{"compound": "Si", "system": "H_i-Pt_Si associate, charge 0, spin 1/2, about Cs symmetry, nucleus: Si with 4 Si at 2.33 to 2.36 Å, 3.91 Å from the atom with the most spin, mean of 2 alike", "method": "PBEsol on HSE06 geometries", "remark": "the isotropic part lacks core polarization", "isotropic ²⁹Si hyperfine coupling a [MHz]": -12.3, "axial ²⁹Si hyperfine coupling b (A∥ = a + 2b) [MHz]": -3.51}